{"compound": "HfO2", "space_group": "Pca21", "system": "complex formed by a Sc substitutional on Hf and a Si substitutional on Hf, charge -2, spin 1/2, about C1 symmetry, nucleus: O with 1 Si at 1.70 Å and 2 Hf at 2.09 to 2.24 Å, 1.7 Å from the atom with the most spin", "method": "PBEsol on HSE06 geometries", "remark": "the electron may be partly the host's own; the sign means little, as η is near 1", "¹⁷O C_Q [MHz]": -3.33}
{"compound": "rutile GeO2", "space_group": "P42/mnm", "system": "complex formed by an As substitutional on Ge and a vacancy on the O sublattice, charge 0, spin 1/2, about Cs symmetry, nucleus: O with 2 Ge at 1.84 to 1.85 Å and 1 As at 2.00 Å, 3.49 Å from the atom with the most spin, mean of 2 alike", "method": "r²SCAN on HSE06 geometries", "remark": "this charge is never the stable one", "¹⁷O C_Q [MHz]": 7.50, "Voronoi spin population of the atom [electrons]": 0.018}
{"compound": "monoclinic ZrO2", "space_group": "P21/c", "system": "Cd substitutional on Zr, charge -1, spin 1/2, about C1 symmetry, nucleus: O with 3 Zr at 2.08 to 2.17 Å and 1 O at 2.39 Å, 2.39 Å from the atom with the most spin", "method": "r²SCAN on HSE06 geometries", "remark": "this charge is never the stable one", "¹⁷O C_Q [MHz]": -2.97, "Voronoi spin population of the atom [electrons]": 0.205}
{"compound": "ordered Hf0.5Zr0.5O2", "space_group": "Pc", "system": "complex formed by a F substitutional on O and a Ta substitutional on Hf, polar orthorhombic phase, Hf and Zr in alternate (001) planes, charge -1, spin 1/2, on the O site with 2 Hf and 2 Zr at a mean 2.19 Å, about C1 symmetry, nucleus: O with 2 Zr at 2.04 to 2.21 Å and 1 Hf at 2.11 Å, 3.56 Å from the atom with the most spin", "method": "r²SCAN on HSE06 geometries", "remark": "this charge is never the stable one", "¹⁷O C_Q [MHz]": 1.26, "Voronoi spin population of the atom [electrons]": 0.036}
{"compound": "α-Al2O3", "system": "Se substitutional on O, charge +1, spin 1/2, about C2 symmetry, nucleus: O with 4 Al at 1.83 to 1.98 Å, 2.92 Å from the atom with the most spin, mean of 2 alike", "method": "r²SCAN on HSE06 geometries", "remark": "this charge is never the stable one", "¹⁷O C_Q [MHz]": -2.48, "Voronoi spin population of the atom [electrons]": 0.013}
{"compound": "MgO", "space_group": "Fm-3m", "system": "Tc substitutional on Mg, charge +3, spin 1, about D4h symmetry, nucleus: O with 6 Mg at 2.04 to 2.14 Å, 4.67 Å from the atom with the most spin, mean of 8 alike", "method": "r²SCAN on HSE06 geometries", "¹⁷O C_Q [MHz]": -0.29, "Voronoi spin population of the atom [electrons]": 0.001}
{"compound": "ZrSiO4", "space_group": "I41/amd", "system": "La on Zr's site next to a vacancy of O, charge 0, spin 1/2, about Cs symmetry, nucleus: O with 1 Si at 1.61 Å and 2 Zr at 2.15 to 2.31 Å, 1.61 Å from the atom with the most spin, mean of 2 alike", "method": "r²SCAN on HSE06 geometries", "remark": "this charge is never the stable one", "¹⁷O C_Q [MHz]": -2.83, "Voronoi spin population of the atom [electrons]": 0.059}
{"compound": "monoclinic Ga2O3", "system": "complex formed by a C substitutional on O and a Sn substitutional on Ga, charge 0, spin 1/2, on the Ga site with 6 O at a mean 2.00 Å and the O site with 3 Ga at a mean 1.87 Å, about Cs symmetry, nucleus: O with 3 Ga at 1.86 to 1.95 Å, 2.99 Å from the atom with the most spin, mean of 2 alike", "method": "r²SCAN on HSE06 geometries", "remark": "this charge is never the stable one", "¹⁷O C_Q [MHz]": 4.82, "Voronoi spin population of the atom [electrons]": 0.013}